Calculated properties

compound  space group  case  theory  remark  atomic volume [Å³/atom]
Ge<sub>3</sub>LaRu  I4mm, No. 107  -  PET-OMAD-S (machine-learned potential)  -  19.4
Ir<sub>7</sub>Nb<sub>5</sub>  Pmm2, No. 25  uniaxial strain ε = -2.4% along [010]  CHGNet 0.3.0 (machine-learned potential)  doubtful: it relaxed to a cell whose proportions differ from the given one's by over 8%  16.2
CaCuMg<sub>5</sub>Zn  C2, No. 5  -  MACE-MPA-0 (machine-learned potential)  -  22.6
CNbZr  P-3m1, No. 164  P = 5 GPa  r2SCAN-L  -  15.2